## CuLu₃O₆ in Ibca, No. 73
r2SCAN+U results
enthalpy of formation: -3.0 eV atom⁻¹

## B₃N₅Sc₂ in P2₁, No. 4, spin-restricted
DFT-r2SCAN results
enthalpy of formation: -1.6 eV atom⁻¹

## AuMgTi₂ in I4/mmm, No. 139
DFT-r2SCAN results
enthalpy of formation: -0.3 eV atom⁻¹

## B₂C₅LiN in Pnma, No. 62
DFT-r2SCAN results
enthalpy of formation: -0.4 eV atom⁻¹

## Al₂Mg₂O₅ in Imma, No. 74
DFT-r2SCAN results
enthalpy of formation: -3.2 eV atom⁻¹

## In2RuVO8 in P2/c
DFT-r2SCAN results
enthalpy of formation: -1.8 eV atom⁻¹

## ThCr2Si2-type As₂BaPd₂
DFT-r2SCAN results
enthalpy of formation: -0.8 eV atom⁻¹

## LiBr (lithium bromide) in P6₃/mmc, No. 194
r2SCAN+rVV10 results
enthalpy of formation: -1.7 eV atom⁻¹
expt.: LiBr (NaCl type, Fm-3m): formation enthalpy = -83.9 kcal/mol (298 K)